| Crystal | Symmetry | System | Theory | γ_surf [J/m^2] |
|---|---|---|---|---|
| CoTi5 (1 1 0) surface | Cmcm, no. 63 | spin polarization neglected | r2SCAN | 2.10 |
| MnZrSi2 (1 0 1) surface | Immm, no. 71 | - | r2SCAN | 1.96 |
| RuScGe (11-21) surface | P-62m, no. 189 | - | r2SCAN | 1.80 |
| Sc2Cu2Sr3O5S2 (1 0 3) surface | I4/mmm, no. 139 | - | r2SCAN | 0.91 |
| Cd2ZnS3 | Cmc21 | (100) surface | r2SCAN | 0.45 |
| W7Ti (1 0 1) surface | P4/mmm, no. 123 | - | r2SCAN | 3.74 |
| AlCdSbTe (01-18) surface | R3m, no. 160 | - | r2SCAN+rVV10 | 0.55 |
| Al2CoMn2B2 (1 1 1) surface | Cmmm, no. 65 | - | r2SCAN | 2.12 |
| POBr2F (phosphoryl dibromide fluoride) | Pnma, no. 62 | (0 1 1) facet | r2SCAN+rVV10 | 0.09 |
| Th2B2C3 | Pnnm | (101) surface | r2SCAN | 1.06 |
| NaBaAs | P-62m | (11-22) surface | r2SCAN | 0.60 |
| Sr3ZnNb2O9 (strontium zinc niobate) | P-3m1, no. 164 | (10-11) facet | r2SCAN | 1.07 |